| crystal | symmetry | system | functional | result |
|---|---|---|---|---|
| Ti₅NbC₆ | P2/m, monoclinic | neutral carbon monovacancy (site 1 of 4), cell size N_atoms = 24 | DFT (LDA) | density of states within about 0.4 eV of the Fermi level 0.286 states/eV per atom |
| ZnAgYLa | F4̄3m, cubic | - | DFT (LDA) | density of states within about 0.4 eV of the Fermi level 1.040 states/eV per atom |
| Ga₃LaMg₉ | P1̄, triclinic | lead substituting for magnesium (12-fold site), 1 of 18 replaced | DFT (r2SCAN) | density of states within about 0.4 eV of the Fermi level 0.386 states/eV per atom |
| Ca6Pd2Ge | P31m | - | hybrid DFT (HSE06) | density of states within about 0.4 eV of the Fermi level 0.463 states/eV per atom |
| FeNi | P6₃/mmc, hexagonal | copper substituting for nickel, 1 of 18 replaced | DFT (r2SCAN) | density of states within about 0.4 eV of the Fermi level 0.910 states/eV per atom; spin polarisation near the Fermi level -67.12 %; net spin moment of the cell 62.44 μB; largest spin moment on one atom 2.891 μB |
| Y₃AsTe₂ | P3̄m1, trigonal | zirconium substituting for yttrium (next to 3 As and 3 Te), 1 of 12 replaced | DFT (LDA) | density of states within about 0.4 eV of the Fermi level 0.544 states/eV per atom |
| Ag₇Pd₂ | P6̄2m, hexagonal | - | mBEEF | density of states within about 0.4 eV of the Fermi level 0.288 states/eV per atom |
| CuHf₅Sb₃ | P6₃/mcm, hexagonal | neutral hafnium-on-antimony antisite, cell size N_atoms = 36 | DFT-PBEsol | density of states within about 0.4 eV of the Fermi level 0.616 states/eV per atom |